DFT results

[DFT (r2SCAN)] InGaZnO4 in a low-density amorphous state at 5.53 g/cm³, 24 In atoms, no defects, quench #4 (remark: not checked against measurements; a learned potential made the glass): In 1s XPS binding energy shift from the all-In average (initial-state approximation, mean of the 16 sites coordinated to 5 O) = -0.03 eV, In 1s XPS binding energy shift from the all-In average (initial-state approximation, mean of the 8 sites coordinated to 6 O) = 0.07 eV